slab model of the orthorhombic Pca21 ZrO2 (100) surface (free-standing, 2 cation layers), polar axis c, bare
functional: r²SCAN+rVV10
remark: not checked against measurements; the film left that phase as it relaxed, and what it became depends on the search
average surface M–O_2c bond length: 2.01 angstrom
average q_Bader of surface O bound to 2 cations: -1.30 e

a free-standing (111) film of 5 cation layers cut from polar orthorhombic (Pca21) Hf0.5Zr0.5O2, polar axis c, Hf and Zr in alternate planes, in-plane lattice relaxed, with areas as cut, bare
functional: r²SCAN+rVV10
remark: not checked against measurements
average metal–oxygen bond distance for O bonded to 2 cations at the positively poled surface: 2.02 angstrom
mean net Bader charge of O coordinated to 2 metal atoms at the positive polar face: -1.28 e
average metal–oxygen bond distance for O bonded to 3 cations at the positively poled surface: 2.16 angstrom
mean net Bader charge of O coordinated to 3 metal atoms at the positive polar face: -1.34 e
average metal–oxygen bond distance for O bonded to 4 cations at the positively poled surface: 2.17 angstrom
mean net Bader charge of O coordinated to 4 metal atoms at the positive polar face: -1.35 e

freestanding (111)-oriented monoclinic HfO2 (P21/c) thin film with a thickness of 5 cation layers, in-plane lattice relaxed, with areas as cut, bare
functional: r²SCAN+rVV10
remark: not checked against measurements
average surface M–O_2c bond length: 1.98 angstrom
average q_Bader of surface O bound to 2 cations: -1.26 e
average surface M–O_3c bond length: 2.13 angstrom
average q_Bader of surface O bound to 3 cations: -1.33 e
average surface M–O_4c bond length: 2.19 angstrom
average q_Bader of surface O bound to 4 cations: -1.34 e